{"compound": "tetragonal V4FeGe3", "space_group": "I4/mcm, tetragonal", "method": "r2SCAN+SOC", "Fe orbital moment for magnetization along the c axis [μB]": 0.066, "orbital moment per Fe atom (M ∥ a) [μB]": 0.056}
{"compound": "orthorhombic YZrCo2", "space_group": "Amm2, orthorhombic", "method": "r2SCAN+SOC", "Y orbital moment for magnetization along [0 1 −0.19] [μB]": 0.000, "Zr orbital moment for magnetization along [0 1 −0.19] [μB]": 0.000, "Y orbital moment for magnetization along [0 1 0.60] [μB]": -0.005, "Zr orbital moment for magnetization along [0 1 0.60] [μB]": -0.003}